First-principles data

| Formula | Space group | System | Method | Result |
|---|---|---|---|---|
| PdBiSe | P3m1 | neutral N interstitial, 27-atom cell | r²SCAN+SOC | DOS within ~0.4 eV of E$_{F}$ 0.452 states/eV per atom |
| tetragonal Ni$_{5}$Pd$_{4}$(110) | I4/mmm | film thickness 11.0 Å | MEAM (force field) | γ$_{surf}$ 1.7 J/m^2 |
| LuYO4 | - | (010) film, about 7 Å thick (on the ordered crystal's own axes), with Sc for the outermost Lu | HSE12 | theoretical band-gap energy 4.5 eV |
| hexagonal CaO (calcia) | P6$_{3}$/mmc | (11$\bar{2}$0)-oriented surface, film thickness 9.9 Å | HSE06 | E$_{vac}$ − E$_{VBM}$ 4.7 eV |